DFT results

We ran MS-PBEl on Ag-site Au (AuAg) in K$_3$Ag$_2$F$_7$ [Ccce, No. 68] (site fraction 1/4) and found that its electronic DOS in a window of about ±0.4 eV centered on the Fermi energy is 0.236 states/eV per atom.
When the CsVI$_3$ (10-10) surface [P6$_3$/mmc, No. 194] (t$_{film}$ = 13.8 Å) is calculated with DFT-HSE06 (remark: not the ground state), the magnetic moment is 0.60 Bohr magnetons per atom.
When a neutral B-on-C antisite (BC) (site 1 of 3) in BeB$_2$C$_2$ [Pmmn, No. 59] (40-site supercell) is calculated with MS0, the calculated widest band gap in the vicinity of the Fermi level is 0.266 eV and the calculated energy separation between the highest filled and lowest empty states is 0.000 eV.
When the ordered PbS$_{0.6}$Se$_{0.4}$ (1 1 0) surface [C2/m, No. 12] (t$_{film}$ = 8.0 Å) is calculated with HSEsol+SOC, the ionization potential (IP) is 5.02 eV.
We ran DFT (LDA) on Si substituting for Al (9-fold site) in La3NiAl5 [P31m] (1 in 15) and found that its electronic DOS in a window of about ±0.4 eV centered on the Fermi energy is 0.634 states/eV per atom.
We ran HISS on In-site Pb (PbIn) (site 2 of 2) in RbScIn$_2$Cl$_6$ [R3, No. 146] (site fraction 1/6) and found that its calculated widest band gap in the vicinity of the Fermi level is 2.246 eV, its calculated energy separation between the highest filled and lowest empty states is 1.925 eV, its net μ$_{spin}$ per cell is 1 Bohr magnetons and its maximum site-projected spin moment is 0.394 Bohr magnetons.
When S substituting for N (site 1 of 2) in Ti8CN3 [P-4m2] (1 in 6) is calculated with LAK (remark: doubtful: it includes the strain energy of another functional's geometry), the energy of substitution is 2.45 eV.
When Mn$_3$Ni [I4/mmm, No. 139] is calculated with PET-OMat-S (machine-learned potential), the lowest zone-center optical phonon frequency (negative if imaginary) is 195.7 cm-1.
We ran DFT-r2SCAN on Bi substituting for S (next to 1 Co and 3 Cr) in Cr4CoGaS8 [F-43m] (1 in 32) and found that its lattice parameter a is 10.01 Å, its mean distance between the dopant and its 4 nearest neighbours is 2.646 Å and its relative change in mean atomic volume is 2.265 %.
When Sn-site Ir (IrSn) in Cu$_3$Sn [P6$_3$/mmc, No. 194] (site fraction 1/6) is calculated with DFT-r2SCAN, the lattice parameter a is 5.433 Å, the cell parameter along the c axis is 4.306 Å, the mean distance between the dopant and its 12 nearest neighbours is 2.640 Å and the relative change in mean atomic volume is -2.141 %.
When ordered Ba$_{0.5}$Sr$_{0.5}$SnO$_2$ [Pmm2, No. 25] is calculated with MS0, the enthalpy of formation is -2.07 eV atom⁻¹.
When P substituting for S in LaSF [P4/nmm] (1 in 8) is calculated with DFT-PBEsol, the net μ$_{spin}$ per cell is 1 Bohr magnetons and the maximum site-projected spin moment is 0.540 Bohr magnetons.
We ran HISS on SrCaGe [P4/nmm] and found that its calculated energy gap is 1.05 eV.
When KHSeO$_3$ [P-1, No. 2] is calculated with DFT-PBEsol, the enthalpy of formation is -1.27 eV atom⁻¹. Measurements on KHSeO3 (phase not stated) find a formation enthalpy of -1.3361 eV/atom (polycrystal, 298.15 K, solution calorimetry).
When the (100) surface of SrAg2Al2 [I4/mmm] (8.7 Å film) is calculated with DFT-PBEsol, the surface energy γ is 1.01 J m-2.
We ran DFT-r2SCAN on the (100) surface of Sc5CO5 [C2/m] (14.2 Å film) and found that its average nearest-neighbor distance is 2.119 Å, its z$_{max}$ − z$_{min}$ of the slab's atomic positions is 12.71 Å and its closest atom–atom distance is 2.045 Å.
We ran DFT-r2SCAN on V$_3$Pd$_6$CuAg$_2$ [Cmmm, No. 65] and found that its mass density is 10.15 g/cc, its average nearest-neighbor distance is 2.659 Å, its lattice parameter a is 3.881 Å, its lattice parameter b is 11.72 Å, its cell parameter along the c axis is 7.698 Å and its average distance between Ag and its 12 nearest neighbours is 2.815 Å.
We ran AM05 on Ga-site Ge (GeGa) in MgPd$_2$Ga [P6$_3$/mmc, No. 194] (site fraction 1/8) (remark: doubtful: it includes the strain energy of another functional's geometry) and found that its energy of substitution is 0.21 eV.
When Pt substituting for Co in CoCuIn [Cmcm] (1 in 8) is calculated with DFT-HSE06, the electronic DOS in a window of about ±0.4 eV centered on the Fermi energy is 0.278 states/eV per atom, the spin polarization near E$_F$ is -1.20 %, the net μ$_{spin}$ per cell is 1.966 Bohr magnetons and the maximum site-projected spin moment is 1.994 Bohr magnetons.
We ran AM05 on Zn-site Ag (AgZn) in MgZn$_2$Al$_2$ [I4/mmm, No. 139] (site fraction 1/10) (remark: doubtful: it includes the strain energy of another functional's geometry) and found that its energy of substitution is -0.02 eV.
We ran DFT-r2SCAN on the CaMgYZn (1 1 0) surface [F-43m, No. 216] (t$_{film}$ = 5.2 Å) and found that its surface energy γ is 0.69 J m-2.
When the Co$_5$CuGa$_4$ (1 1 0) surface [P4/mmm, No. 123] (t$_{film}$ = 4.0 Å) is calculated with DFT-PBEsol, the average nearest-neighbor distance is 2.420 Å, the z$_{max}$ − z$_{min}$ of the slab's atomic positions is 2.907 Å and the closest atom–atom distance is 2.375 Å.
When Zn-site Mg (MgZn) in ordered Cd$_{0.25}$Hg$_{0.25}$Zn$_{0.5}$Te [Pmm2, No. 25] (site fraction 1/8) is calculated with DFT (LDA) (remark: doubtful: it includes the strain energy of another functional's geometry), the energy of substitution is -0.79 eV.
We ran DFT-r2SCAN on the (10-10) surface of Mg3TiRh4 [R-3m] (5.0 Å film) and found that its electronic DOS in a window of about ±0.2 eV centered on the Fermi energy is 0.517 states/eV per atom.